Computed values

MgZnO$_2$ (Pmc2₁) with 6.25% Mo substitution for Mg (1.3×10²¹ cm⁻³), ordered alloy, periodic array of neutral dopants, at the undoped r2SCAN lattice, site symmetry 1, no spin-orbit coupling / LAK on r2SCAN geometries (remark: not checked against measurements; another form is close in energy, and other methods may prefer it) / theoretical mean energy of the second-lowest majority-spin Mo d level in the gap above the valence band edge 2.74 eV / theoretical bottom of the second-lowest majority-spin Mo d level in the gap (above the valence band edge) 2.62 eV / theoretical top of the second-lowest majority-spin Mo d level in the gap (above the valence band edge) 2.98 eV / occupancy of the second-lowest-lying majority-spin Mo d gap state 100 % / share on Mo of the second-lowest majority-spin Mo d level in the gap 68 %